With r2SCAN+rVV10, we obtain for Al(NMe2)3 adsorbed on fluorinated monoclinic HfO2(-111), with 18.3 F per nm² (coverage 0.76 per nm², intact) (remark: the surface is metastable, as it has a lower form; a bond of the surface opens) a shortest N-Hf bond length between adsorbate and surface of 2.25 Å, a shortest Al-F bond length between adsorbate and surface of 1.85 Å, a largest change in Al-N bond length on adsorption of 0.232 Å, a largest change in C-N bond length on adsorption of 0.058 Å and a largest change in C-H bond length on adsorption of -0.015 Å.